First-principles data

Task: estimate the r2SCAN result for Y2Ru3Cu [R-3m].
Answer: B0 147 GPa

Q: What does r2SCAN+U give for Na2MnGeF6 [No. 146]?
A: The NN Mn–F separation is 2.12 Å, the NN Ge–F separation is 2.16 Å and the NN Na–F separation is 2.20 Å.

Task: estimate the r2SCAN+rVV10 result for C9H12N2O3 [P-1].
Answer: V/N 8.9 Å³/atom

Task: estimate the r2SCAN+rVV10 result for Sc2SbTe [No. 160].
Answer: shear modulus 39.5 GPa, elastic modulus 99.6 GPa, transverse contraction ratio 0.26, D_calc 5.53 g/cc, modulus of hydrostatic compression 68.8 GPa and A^U 0.38

Q: What does r2SCAN give for NaZnPuO5 [No. 15]?
A: The energy separation to the next valence band of the same spin is 0.05 eV.

Q: What does r2SCAN+U give for CrTiTaO6 [No. 163]?
A: The E_form is -2.91 eV atom⁻¹.

Task: estimate the r2SCAN result for LaMnCuC [No. 129].
Answer: principal EFG component Vzz at the C site -0.19 ×10²¹ V/m² and carbon electric field gradient (EFG) asymmetry parameter 0.00

Q: What does r2SCAN give for Mg4Pd3Pt2 [P-3m1]?
A: The E_form is -0.71 eV atom⁻¹.

Q: What does r2SCAN give for Ni6PdAl [P4/mmm]?
A: The imaginary dielectric function ε2 (interband only) at 0.5 eV is 80, the imaginary dielectric function ε2 (interband only) at 0.75 eV is 55, the imaginary dielectric function ε2 (interband only) at 1 eV is 44, the imaginary dielectric function ε2 (interband only) at 1.25 eV is 32, the imaginary dielectric function ε2 (interband only) at 1.5 eV is 25 and the imaginary dielectric function ε2 (interband only) at 2 eV is 20.

Q: What does HSE06 give for KTl2F8 [C2/m]?
A: The largest sphere-integrated F moment magnitude is 0.48 μB.

Task: estimate the r2SCAN result for TiPd6Tl [No. 123].
Answer: Pd–Pd nearest-neighbor distance 2.72 Å, NN Ti–Pd separation 2.72 Å and NN Pd–Tl separation 2.81 Å

Q: What does r2SCAN give for ScFeGe [No. 129]?
A: The principal EFG component Vzz at the Ge site is 1.97 ×10²¹ V/m², the germanium electric field gradient (EFG) asymmetry parameter is 0.00, the magnitude of the Ge quadrupole coupling constant is 9.32 MHz and the highest nuclear quadrupole resonance frequency of germanium is 1.55 MHz.

Q: What does r2SCAN shifted to the HSE06 gap give for Cs2AgLuF6 [No. 225]?
A: The static index of refraction (electronic only) is 1.55, the ε∞ is 2.40, the index of refraction n for 589 nm light is 1.56, the V-number is 78, the photon energy at which the direct absorption coefficient reaches 1 μm⁻¹ is 6.28 eV and the computed excess of the optical onset over the energy gap is 1.00 eV.

Task: estimate the r2SCAN result for NbCoRu2 [No. 38].
Answer: computed electronic band gap 0.00 eV

Q: What does r2SCAN give for Pd6Cu5Sn [Cmmm]?
A: The electronic density of states at the Fermi level N(EF) is 0.22 per eV per atom.

Task: estimate the r2SCAN+rVV10 shifted to the HSE06 gap result for C14H12O8S [No. 2].
Answer: photon energy at which the direct absorption coefficient reaches 1 μm⁻¹ 4.60 eV, computed excess of the optical onset over the energy gap 0.35 eV, photon energy at which the direct absorption coefficient reaches 10 μm⁻¹ 4.65 eV, 589 nm absorption coefficient due to k-conserving transitions 0.00 per μm and photovoltaic efficiency limit of a 0.5 μm film from direct optical transitions 0.0 %